Computed values

monoclinic Rb3In10Sb7 (space group #9), temperature: 150
functional: Boltzmann equation in r2SCAN+rVV10
mean width of the phonons, as a share of their frequency, at 150 K by the Boltzmann equation in r2SCAN: 4.50 %
share of the lattice thermal conductivity that is tunnelling between modes at 150 K by the Boltzmann equation in r2SCAN: 26.08 %